{"formula": "SrMnAgP", "sg": "P4/nmm", "xc": "HSE", "remark": "doubtful", "E_form [eV per atom]": -0.57}
{"formula": "Ta2GaC MAX phase", "sg": "P63/mmc", "xc": "SG4", "D(E) averaged from about 0.2 eV below to about 0.2 eV above EF [states/eV per atom]": 0.374}
{"formula": "36H-silicon carbide", "case": "uniaxial strain ∥ [0001]: +4.5%, transverse dimensions constant", "xc": "GGA-PBEsol", "total energy per atom referenced to zero strain [meV atom⁻¹]": 33.18, "σ (uniaxial, tension positive) [GPa]": 21.98}
{"formula": "Sn6S5", "sg": "C2/m", "case": "under uniaxial strain of -1.6% in the [001] direction", "xc": "MVS", "D(E) averaged from about 0.4 eV below to about 0.4 eV above EF [states/eV per atom]": 0.249}
{"formula": "ordered In0.875Ga0.125Sb0.625As0.375", "sg": "P3m1", "xc": "GGA-PBEsol", "volume [Å³/atom]": 31.5}
{"formula": "orthorhombic barium titanate", "case": "+3.6% shear, axes [001] and [010]", "xc": "HISS+SOC", "calculated lowest direct bandgap [eV]": 4.920, "observed": "unstrained BaTiO3 (P4mm): smallest direct gap = 3.05 eV (298 K, optical absorption)"}
{"formula": "Pb3STe2", "sg": "Immm", "case": "(010) biaxial strain, ε = +1.5%", "xc": "HSE", "volume [Å³/atom]": 32.7}
{"formula": "Mo2Ru5", "sg": "R-3m", "xc": "GAM", "D(E) averaged from about 0.2 eV below to about 0.2 eV above EF [states/eV per atom]": 1.203}
{"formula": "Sr2Au3ZnGa4", "sg": "P-4m2", "xc": "r²SCAN", "D(E) averaged from about 0.2 eV below to about 0.2 eV above EF [states/eV per atom]": 0.416}
{"formula": "Co3Al2", "sg": "P4/mmm", "case": "(001) biaxial strain, ε = +1%", "xc": "MEAM (force field)", "total energy per atom referenced to zero strain [meV atom⁻¹]": 1.854, "mean in-plane stress σ∥ (positive = tensile) [GPa]": 2.504}
{"formula": "MgSn5O6", "sg": "P4mm", "xc": "HSE06@PBE", "calculated band gap [eV]": 0.91}
{"formula": "Na2BeGeP2", "sg": "P3m1", "xc": "GGA-PBEsol", "remark": "without LO-TO splitting", "ω_max(Γ) [cm⁻¹]": 678}
{"formula": "Ba2PdTe", "sg": "R-3m", "xc": "HSE", "volume [Å³/atom]": 39.5}
{"formula": "Co4Fe3Ni", "sg": "P-4m2", "xc": "MEAM (force field)", "second-order elastic constant C44 [GPa]": 110.4, "ν_VRH": 0.345}
{"formula": "Ta2In2C", "sg": "R-3m", "xc": "AM05", "calculated band gap [eV]": 0.00}
{"formula": "NpAs2 (neptunium diarsenide)", "sg": "P4/nmm", "xc": "r²SCAN", "D(E) averaged from about 0.2 eV below to about 0.2 eV above EF [states/eV per atom]": 0.483, "spin polarisation of the electronic states near the Fermi level [%]": 39.75, "largest on-site spin moment [μB]": 3.181, "observed": "ordered moment = 1.45 μB (single crystal, for Np, ferromagnetic phase below 18 K, moments along c, neutron diffraction)"}